Computed values

Calculations on NaNbO3 (R3c) with r2SCAN (remark: signs depend on the cell's orientation) yield an ions' part of the Pockels coefficient (r33) of 30.4 pm/V, an ions' part of the Pockels coefficient (r51) of 25.1 pm/V, an ions' part of the Pockels coefficient (r13) of 14.4 pm/V and an ions' part of the Pockels coefficient (r22) of 9.91 pm/V. With r2SCAN, we obtain for S1 Se2 Zn3 (Cc) (at 600 K) a median free path (heat carriers) of 95 nm, a median speed (heat carriers) of 2.4 km/s and a median lifetime (heat carriers) of 34 ps.